LaCr₄Se₈ (R3̄m, #166), neutral interstitial H atom (Hᵢ), 26-atom host supercell; DFT-HSE06; total spin magnetic moment of the cell 23.01 Bohr magnetons; maximum spin magnetic moment on a single atom 3.099 Bohr magnetons